Compound & Symmetry & Case & Method & Remark & Result \\
\hline
magnesium sulfide (MgS) & P6$_{3}$mc & started as P63mc & DFT-PBEsol & - & shear modulus (Hill average) 18.21 GPa; Young's modulus (Hill average) 49.48 GPa; elastic constant C11 84.67 GPa; elastic constant C12 50.75 GPa; elastic constant C13 40.18 GPa \\
In$_{2}$AsP & P4/mmm & - & GFN1-xTB (tight binding) & - & energy relative to the P4/nmm order -19.29 meV/atom \\
MnPd3PtNi3 & P-4m2 & - & DFT-PBEsol & doubtful & energy of formation -0.04 eV per atom \\
Zr$_{2}$HgAl & Cmmm & - & PET-OMat-S (machine-learned potential) & without LO-TO splitting & top optical phonon 255 cm⁻¹ \\
NbW$_{4}$Mo$_{5}$ & P4/mmm & - & DFT-HSE06 & - & volume 15.8 Å³ per atom \\
Co$_{2}$FeNi$_{6}$ & C2/m & - & DFT-PBEsol & - & energy of formation -0.02 eV per atom \\
Pd4Ag5 & C2/m & - & PET-MAD-S 1.6 (machine-learned potential) & - & lowest optical phonon at the zone centre (negative if imaginary) 67.88 cm⁻¹ \\
Ag$_{9}$Cu & Pmmm & - & DFT-r2SCAN & - & volume 16.8 Å³ per atom \\
Zr$_{4}$Ti$_{4}$CuAg$_{3}$ & I4mm & - & SOGGA & - & volume 18.0 Å³ per atom \\
Ba2MgSeO6 & Fm-3m & +2.4% biaxial strain in the (001) plane, other dimensions held & DFT-PBEsol & - & median energy of the optical transitions 8.543 eV; energy relative to the unstrained cell 11.28 meV/atom; mean in-plane stress, positive in tension 6.042 GPa \\
RuCu$_{3}$Al$_{3}$ & R3m & +1% uniaxial strain along [11-20] & AM05 & - & density of states within about 0.2 eV of the Fermi level 0.546 states/eV per atom \\
Ti$_{2}$Mn$_{2}$Ir$_{2}$AlGe & P$\bar{4}$m2 & - & DFT-r2SCAN & - & energy of formation -0.62 eV per atom \\